DFT results

Within r²SCAN+rVV10, C20H22N2O [P1] is found to have a C 2p PDOS per atom integrated over occupied states of 2.8, a C 2p-band center vs. VBM (occupied states) of -5.20 eV, a H 1s PDOS per atom integrated over occupied states of 0.7, a H 1s-band center vs. VBM (occupied states) of -5.91 eV, an O 2p PDOS per atom integrated over occupied states of 4.7 and an O 2p-band center vs. VBM (occupied states) of -3.07 eV. Within r²SCAN, tetragonal Cd1 La1 O1 Sb1 [P4/nmm] is found to have a Sb 5s PDOS per atom integrated over occupied states of 1.7, a Sb 5s-band center vs. VBM (occupied states) of -9.37 eV, a Sb 5p PDOS per atom integrated over occupied states of 4.3, a Sb 5p-band center vs. VBM (occupied states) of -2.43 eV, an O 2p PDOS per atom integrated over occupied states of 4.7 and an O 2p-band center vs. VBM (occupied states) of -4.23 eV. tetragonal Ir4 La1 Si4 Y1 [P4/mmm] was studied in r²SCAN, where its Ir 5d PDOS per atom integrated over occupied states equals 8.1, its band center ε_5d − E_F of occupied Ir states equals -3.85 eV, its Si 3p PDOS per atom integrated over occupied states equals 2.8 and its band center ε_3p − E_F of occupied Si states equals -4.55 eV. orthorhombic Se5 Y2 Zr1 [Pnma] was studied in r²SCAN, where its Y 4d PDOS per atom integrated over occupied states equals 1.8, its Zr 4d PDOS per atom integrated over occupied states equals 2.6, its Se 4p PDOS per atom integrated over occupied states equals 4.6 and its Se 4p-band center vs. VBM (occupied states) equals -2.58 eV. triclinic C16H14ClNO3S [P1] was studied in r²SCAN+rVV10, where its C 2p PDOS per atom integrated over occupied states equals 2.7, its C 2p-band center vs. VBM (occupied states) equals -5.38 eV, its H 1s PDOS per atom integrated over occupied states equals 0.7, its H 1s-band center vs. VBM (occupied states) equals -5.71 eV, its O 2p PDOS per atom integrated over occupied states equals 4.2 and its O 2p-band center vs. VBM (occupied states) equals -4.60 eV. orthorhombic K1 Mo2 O8 Yb1 [Pbcn] was studied in r²SCAN, where its Mo 4d PDOS per atom integrated over occupied states equals 3.4, its Mo 4d-band center vs. VBM (occupied states) equals -4.00 eV, its O 2p PDOS per atom integrated over occupied states equals 4.8 and its O 2p-band center vs. VBM (occupied states) equals -2.28 eV. Within r²SCAN, orthorhombic La3 Mg2 Sc1 [Cmmm] is found to have a La 5d PDOS per atom integrated over occupied states of 2.7, a band center ε_5d − E_F of occupied La states of -1.07 eV, a La 4f PDOS per atom integrated over occupied states of 0.1, a band center ε_4f − E_F of occupied La states of -0.61 eV, a Sc 3d PDOS per atom integrated over occupied states of 1.6 and a band center ε_3d − E_F of occupied Sc states of -0.77 eV. Within r²SCAN+U, Cu2MgV2O8 [C2/m] is found to have a Cu 3d PDOS per atom integrated over occupied states of 9.2, a Cu 3d-band center vs. VBM (occupied states) of -3.28 eV, a V 3d PDOS per atom integrated over occupied states of 2.9, a V 3d-band center vs. VBM (occupied states) of -3.37 eV, an O 2p PDOS per atom integrated over occupied states of 4.9 and an O 2p-band center vs. VBM (occupied states) of -2.68 eV.